Computed values

## Al2 Ga1 P3 (10-10) in P31m, No. 157, 11.6 Å slab
HSE06 results
E_vac − E_VBM: 6.14 eV

## InSb2Se in P-1, (100) surface, 8.0 Å film
LDA results
E_vac − E_VBM: 5.11 eV